* wet-etch step in which aqueous OH⁻ breaks the Si-O bond of the SiO2 cluster model Si(OSiH3)2F-OSiH3, 3 further explicit waters, etchant at 1 mol/L, associative path: PBE0-D3(BJ)/SMD//B3LYP-D4 (remark: this method missed its lab check) ΔG‡(25 °C, largest rise from reactants or any earlier minimum) 46.5 kJ/mol, base-10 logarithm of the per-bond Eyring rate in s⁻¹ at 25 °C and an etchant concentration of 1 mol L⁻¹ 4.6
* breaking of the Si-N bond of the SiN_x model cluster Si(NH2)2F-NH2 by the HF/H3O⁺ pair in water, 3 further explicit waters, etchant at 1 mol/L, its parts already together, an alternative to the lowest path found, associative path: ωB97M-V/C-PCM//B3LYP-D4 (remark: this method missed its lab check; ωB97M-V's Si-N barriers are far below those from measured etch rates) ΔG‡(25 °C, largest rise from reactants or any earlier minimum) 53.1 kJ/mol
* the aqueous cleavage of the Si-N bond of Si(NH2)2F-NHSiH3 (a cluster model of silicon nitride) by water, no further explicit waters, etchant at 1 mol/L, associative path: LC-ωPBE-D3(BJ)/SMD//B3LYP-D4 (remark: this method missed its lab check; probably overstates the barrier, as another protonated group would leave first; ωB97M-V's Si-N barriers are far below those from measured etch rates) ΔG‡(25 °C, largest rise from reactants or any earlier minimum) 113.8 kJ/mol, log10 of the pseudo-first-order Eyring rate constant per bond in s⁻¹ at 25 °C in pure water -7.1
* the aqueous cleavage of the Sn-O bond of Sn(CH3)(OH)2-OSn(OH)2CH3 (a cluster model of a tin-oxo resist) by NH3, 3 further explicit waters, etchant at 1 mol/L, a path on which the metal first binds the new group: ωB97M-V/SMD//B3LYP-D4 (remark: this method missed its lab check; the metal has fewer neighbors than in many solids, so may react far more easily than its film; the metal may hold too few waters; ωB97M-V's barriers on metals are below measured ones; forms with a further bridge, which can be much lower, were left out) ΔG‡(25 °C, largest rise from reactants or any earlier minimum) 24.8 kJ/mol, base-10 logarithm of the per-bond Eyring rate in s⁻¹ at 25 °C and an etchant concentration of 1 mol L⁻¹ 8.4